DFT results

According to r2SCAN+D3(BJ), Al2S2Te in #12 has a crystal density of 3.428 g cm⁻³, an avg. NN distance r_NN of 2.343 Å, a cell length a of 21.38 Å, a lattice parameter b of 3.667 Å, a c-axis length of 6.093 Å and a β angle of the conventional unit cell of 94.61 degrees. At the PET-OMat-S (machine-learned potential) level, MgRh5 in R32 (+2.4% biaxial strain in the (0001) plane, other dimensions held) shows a lowest zone-center optical phonon frequency (negative if imaginary) of 67.89 cm-1.